Calculated properties

At the HSE06 level, LiMgPtAs (F-43m) (with the lattice vectors of LiMgPtSb) shows a lowest optical-branch frequency at the BZ center (negative for an imaginary mode) of -76.12 1/cm.

At the HSE06 level, Sc2ZnAl (P4/mmm) (+1% biaxial strain in the (110) plane) shows a lowest optical-branch frequency at the BZ center (negative for an imaginary mode) of 150.8 1/cm.

According to PET-OMat-S (machine-learned potential), InAl₃B₂As₆ (P3m1) has a lowest optical-branch frequency at the BZ center (negative for an imaginary mode) of 38.18 1/cm.

According to LDA, Sn₃Se₄Te₂ (P-3m1) (uniaxial [11-20] strain of +1.6%) (remark: doubtful: it relaxed to a cell whose proportions differ from the given one's by over 8%) has a lowest optical-branch frequency at the BZ center (negative for an imaginary mode) of 20.60 1/cm.

At the HSE06 level, Ag₂AsGaO₄ (P-3m1) shows a lowest optical-branch frequency at the BZ center (negative for an imaginary mode) of -213.0 1/cm.

According to HSE06, Mg₂ScSn (P4/mmm) (P = 6 GPa) has a lowest optical-branch frequency at the BZ center (negative for an imaginary mode) of 162.9 1/cm.

According to PBEsol, Ba₂PtAu (Amm2) (with the lattice vectors of Ca₂PtAu) has a lowest optical-branch frequency at the BZ center (negative for an imaginary mode) of 58.26 1/cm.

According to HSE06, In₄N₃P (P3m1) has a lowest optical-branch frequency at the BZ center (negative for an imaginary mode) of 46.70 1/cm.